Simulation summary

r2SCAN+rVV10 gives the Wulff shape of antipolar orthorhombic (Pbca) ZrO2 (long axis a, with water at a chemical potential of -1.5 eV from a free molecule's energy at 0 K, built from the faces (001), (010), (011), (100), (201), (210), (211)) (remark: not checked against measurements) an area share of the (211) faces of 55 %, an area share of the (100) faces of 7 %, an area share of the (001) faces of 11 %, an area share of the (010) faces of 13 %, an area share of the (011) faces of 6 % and an area share of the (201) faces of 9 %.